{"formula": "ScTiNi2Sn2", "sg": "R3m, no. 160", "xc": "r²SCAN", "modulus of rigidity [GPa]": 57.3, "Young's modulus [GPa]": 148, "Poisson's ratio ν": 0.29, "ρ_calc [g cm⁻³]": 6.82, "B [GPa]": 118, "universal anisotropy": 0.12}
{"formula": "K2PbRh2O6", "sg": "C2/m, no. 12", "xc": "r²SCAN", "modulus of rigidity [GPa]": 44.0, "Young's modulus [GPa]": 113, "Poisson's ratio ν": 0.28, "ρ_calc [g cm⁻³]": 6.03, "B [GPa]": 80.9, "universal anisotropy": 1.9}
{"formula": "Sc4PdPt5", "sg": "C2/m, no. 12", "xc": "r²SCAN", "modulus of rigidity [GPa]": 43.6, "Young's modulus [GPa]": 119, "Poisson's ratio ν": 0.36, "ρ_calc [g cm⁻³]": 11.9, "B [GPa]": 140, "universal anisotropy": 1.1}
{"formula": "La5Sc4", "sg": "I4/mmm, no. 139", "xc": "r²SCAN", "modulus of rigidity [GPa]": 18.9, "Young's modulus [GPa]": 47.3, "Poisson's ratio ν": 0.25, "ρ_calc [g cm⁻³]": 5.05, "B [GPa]": 31.8, "universal anisotropy": 1.2}
{"formula": "La6RhBi2", "sg": "P-62m", "xc": "r2SCAN+rVV10", "modulus of rigidity [GPa]": 21.8, "Young's modulus [GPa]": 56.8, "Poisson's ratio ν": 0.30, "ρ_calc [g cm⁻³]": 7.82, "B [GPa]": 47.0, "universal anisotropy": 0.02}
{"formula": "SrCaMg2In2", "sg": "P-3m1, no. 164", "xc": "r²SCAN", "modulus of rigidity [GPa]": 26.1, "Young's modulus [GPa]": 62.1, "Poisson's ratio ν": 0.19, "ρ_calc [g cm⁻³]": 3.86, "B [GPa]": 31.7, "universal anisotropy": 0.54}
{"formula": "Zr3Co2Ga4", "sg": "P-6, no. 174", "xc": "r²SCAN", "modulus of rigidity [GPa]": 71.5, "Young's modulus [GPa]": 183, "Poisson's ratio ν": 0.28, "ρ_calc [g cm⁻³]": 7.69, "B [GPa]": 138, "universal anisotropy": 0.70}
{"formula": "Sc3MgNi4", "sg": "R-3m, no. 166", "xc": "r²SCAN", "modulus of rigidity [GPa]": 47.1, "Young's modulus [GPa]": 124, "Poisson's ratio ν": 0.31, "ρ_calc [g cm⁻³]": 5.40, "B [GPa]": 111, "universal anisotropy": 0.17}
{"formula": "Sc5Te", "sg": "Cm, no. 8", "xc": "r²SCAN", "modulus of rigidity [GPa]": 28.5, "Young's modulus [GPa]": 73.5, "Poisson's ratio ν": 0.29, "ρ_calc [g cm⁻³]": 4.05, "B [GPa]": 58.7, "universal anisotropy": 0.33}
{"formula": "CdSiN2", "sg": "Pna2_1, no. 33", "xc": "r²SCAN", "modulus of rigidity [GPa]": 96.8, "Young's modulus [GPa]": 248, "Poisson's ratio ν": 0.28, "ρ_calc [g cm⁻³]": 5.90, "B [GPa]": 190, "universal anisotropy": 0.26}
{"formula": "La2BiAs3", "sg": "Imm2", "xc": "r2SCAN+rVV10", "modulus of rigidity [GPa]": 35.1, "Young's modulus [GPa]": 89.2, "Poisson's ratio ν": 0.27, "ρ_calc [g cm⁻³]": 6.79, "B [GPa]": 64.4, "universal anisotropy": 1.2}
{"formula": "Cu2NiGeO4", "sg": "P2/m, no. 10", "xc": "r2SCAN+U", "modulus of rigidity [GPa]": 66.2, "Young's modulus [GPa]": 176, "Poisson's ratio ν": 0.33, "ρ_calc [g cm⁻³]": 6.21, "B [GPa]": 160, "universal anisotropy": 2.4}
{"formula": "MgSeO3·2H2O", "sg": "P2_1/c, no. 14", "xc": "r²SCAN", "modulus of rigidity [GPa]": 27.4, "Young's modulus [GPa]": 69.3, "Poisson's ratio ν": 0.27, "ρ_calc [g cm⁻³]": 2.92, "B [GPa]": 47.0, "universal anisotropy": 0.89}
{"formula": "ScAu4Zn2Al", "sg": "R-3m, no. 166", "xc": "r²SCAN", "modulus of rigidity [GPa]": 27.0, "Young's modulus [GPa]": 75.1, "Poisson's ratio ν": 0.39, "ρ_calc [g cm⁻³]": 12.3, "B [GPa]": 112, "universal anisotropy": 1.1}
{"formula": "Ba6SeS5", "sg": "C2/m, no. 12", "xc": "r2SCAN+rVV10", "modulus of rigidity [GPa]": 26.0, "Young's modulus [GPa]": 65.5, "Poisson's ratio ν": 0.26, "ρ_calc [g cm⁻³]": 4.43, "B [GPa]": 45.5, "universal anisotropy": 0.99}
{"formula": "CaLaNi2Pt6B2", "sg": "Cmmm, no. 65", "xc": "r²SCAN", "modulus of rigidity [GPa]": 75.1, "Young's modulus [GPa]": 197, "Poisson's ratio ν": 0.31, "ρ_calc [g cm⁻³]": 13.3, "B [GPa]": 171, "universal anisotropy": 0.17}